Computed values

Task: estimate the r2SCAN+rVV10 result for an MFM capacitor at V = 0 (film: Pca21 HfO2 (111), both electrodes: Ru (0001)) (6 cation planes thick, hcp Ru strained to fit the film, abrupt single-domain model, polarization counted from cubic fluorite, polarized from bottom to top, with one O vacancy just above cation plane 4 from the bottom (by its place in the cubic fluorite), on a site that is threefold in the bulk, one per 45 Å², neutral cell, planes counted from the interface that the polarization points away from) (remark: not checked against measurements; the defect may be spread over several sites).
Answer: out-of-plane polar cation-anion offset in cation plane 1 0.01 Å, out-of-plane polar cation-anion offset in cation plane 2 0.03 Å, out-of-plane polar cation-anion offset in cation plane 3 -0.01 Å, out-of-plane polar cation-anion offset in cation plane 4 0.13 Å, out-of-plane polar cation-anion offset in cation plane 5 0.26 Å and out-of-plane polar cation-anion offset in cation plane 6 0.34 Å